First-principles data

r2SCAN+rVV10 predicts that the reaction C2H4(g) → C2H4* (addition to dangling bonds; one C atom bonds to each site) at two top atoms that face each other across a trough (bare Si and bare Si) on Si(110) with H termination away from the reaction site (1.25 nm² slab cell) has a shorter of the two new C-Si bond distances in the product of 1.93 angstrom and a final-state C–Si bond length (longer of the two bonds formed) of 1.93 angstrom.